Q: What does r2SCAN meta-GGA give for Ra2CrN3 (P-1)?
A: The average electron effective mass is 1.20 m₀.

Q: What does r2SCAN meta-GGA give for phenakite-type lithium selenate?
A: The bulk modulus is 51 GPa.

Task: estimate the r²SCAN+rVV10 shifted to the HSE06 gap result for KDy(C2O4)(SO4)·H2O (P21/c).
Answer: RI (long-wavelength limit) 1.64, clamped-ion dielectric permittivity ε(∞) 2.70, RI at 589 nm 1.66, long-wavelength birefringence 0.041, birefringence (λ = 589 nm) 0.047 and Abbe number 58

Task: estimate the r2SCAN meta-GGA result for A15 Nb3Bi.
Answer: Nb 4d orbital occupancy per atom 4.4, centre of gravity of the occupied Nb 4d states with respect to the Fermi energy -1.88 eV, Bi 6s orbital occupancy per atom 1.4, centre of gravity of the occupied Bi 6s states with respect to the Fermi energy -12.14 eV, Bi 6p orbital occupancy per atom 3.3 and centre of gravity of the occupied Bi 6p states with respect to the Fermi energy -4.16 eV